Simulation summary

* Hf₃SSe₅ in Cm, two-dimensional structure, layer count 1: PBE+D3(BJ) mean distance to the nearest neighbour 2.627 Å, height between the outermost atoms 3.215 Å, lattice constant a 3.718 Å, lattice constant b 19.28 Å
* 2H-tungsten disulfide, two-dimensional structure, layer count 1: rev-vdW-DF2 mean distance to the nearest neighbour 2.416 Å, height between the outermost atoms 3.155 Å, lattice constant a 3.170 Å
* TaNbSe₂Te₂ in Cm, two-dimensional structure, layer count 1: PBE+D3(BJ) mean distance to the nearest neighbour 2.652 Å, height between the outermost atoms 3.902 Å, lattice constant a 3.474 Å, lattice constant b 6.137 Å
* LuIn3 in Pm-3m, (111) surface, 5.2 Å film: DFT (LDA) mean distance to the nearest neighbour 2.976 Å, distance between the film's outermost nuclei 2.828 Å, shortest distance between two atoms 2.965 Å